Computed values

Task: estimate the MACE-MPA-0 (machine-learned potential) result for the (0001) surface of α-quartz SiO2 [P3221] (7.4 Å film).
Answer: surface formation energy 2.20 J/m^2
In the lab, SiO2 (quartz, P3121) shows a mean surface energy of 0.78 J/m² (powder).

Task: estimate the DFT-LDA result for a two-dimensional crystal of delta-GaSe (number of layers: 3).
Answer: E_vac − E_CBM 4.23 eV
As measured, GaSe (phase not stated) has an electron affinity of 3.35 eV.

Q: What does HSE06@PBE give for the (001) surface plane of clinopyroxene MgGeO3 (slab thickness = 10.3 Å)?
A: The ionization potential (IP) is 7.99 eV.

Q: What does HSE06@PBE give for the (010) surface plane of γ-TeO2 [P212121] (slab thickness = 7.7 Å)?
A: The E_vac − E_CBM is 2.49 eV.